DFT results

Ba3B2N4 [C2/m] / PBE / crystal density: 4.39 g/cm^3 / decomposition energy (negative if stable): 57 meV per atom / atomisation energy per atom: 5.34 eV atom⁻¹